With r2SCAN+rVV10, we obtain for YBCO-124 (Ba2YCu4O8) a cohesive energy of 5.16 eV per atom. With r²SCAN, we obtain for Zn2MoO4(SeO3) (P2_1) a cohesive energy of 4.44 eV per atom. Calculations on beryllium bromide (Ibam) with r²SCAN yield a cohesive energy of 3.31 eV per atom. Experiment gives it a cohesive energy of 3.13 eV per atom (heats of formation). With r2SCAN+rVV10, we obtain for the barium bismuth iron sulfide Ba2BiFeS5 (Pnma) a cohesive energy of 4.49 eV per atom. With r²SCAN, we obtain for yttrium iron garnet (YIG) a cohesive energy of 6.04 eV per atom. Calculations on Co2MnGe (Fm-3m) with r²SCAN yield a cohesive energy of 4.40 eV per atom. With r²SCAN, we obtain for silver(I) tungstate (Pnn2) a cohesive energy of 4.99 eV per atom. Calculations on Ba2Cu3O4Cl2 (I4/mmm) with r²SCAN yield a cohesive energy of 4.46 eV per atom. With r2SCAN+rVV10, we obtain for C49 zirconium disilicide a cohesive energy of 5.89 eV per atom. Calculations on orthorhombic arsenic(V) oxide (structure from r2SCAN relaxation) with diffusion Monte Carlo yield a cohesive energy of 4.14 eV per atom. In the lab, As2O5 (P212121) shows a cohesive energy of 4.0329 eV per atom (0 K). With r²SCAN, we obtain for manganese phosphorus trisulfide (C2/m) a cohesive energy of 3.75 eV per atom. With r²SCAN, we obtain for titanium trisulfide (P2_1/m) a cohesive energy of 4.52 eV per atom. Calculations on B2 ScRu (Pm-3m) with r2SCAN+rVV10 yield a cohesive energy of 6.00 eV per atom. With r2SCAN+rVV10, we obtain for Nowotny–Juza lithium zinc nitride a cohesive energy of 3.12 eV per atom. With r²SCAN, we obtain for tetragonal CsAuI3 perovskite (I4/mmm) a cohesive energy of 2.41 eV per atom. With r²SCAN, we obtain for spinel MnFe2O4 (Fd-3m) a cohesive energy of 5.21 eV per atom. With r2SCAN+rVV10, we obtain for EuCdGeS4 (Ama2) a cohesive energy of 4.03 eV per atom. Calculations on NaAsSe2 (Pbca) with r²SCAN yield a cohesive energy of 2.90 eV per atom. With r²SCAN, we obtain for dicalcium nitride (R-3m) a cohesive energy of 3.89 eV per atom. With RPA, we obtain for antifluorite sodium sulphide (Fm-3m) (structure from r2SCAN relaxation) a cohesive energy of 2.91 eV per atom. In the lab, Na2S (Fm-3m) shows a cohesive energy of 2.94 eV per atom (heats of formation). With r2SCAN+rVV10, we obtain for cubic calcium zirconate a cohesive energy of 6.79 eV per atom. With r²SCAN, we obtain for Tl4Nb2S11 (P-1) a cohesive energy of 3.83 eV per atom. Calculations on c-zirconium(IV) nitride (I-43d) with r²SCAN yield a cohesive energy of 6.91 eV per atom. With r²SCAN, we obtain for C14 YOs2 (P6_3/mmc) a cohesive energy of 7.12 eV per atom.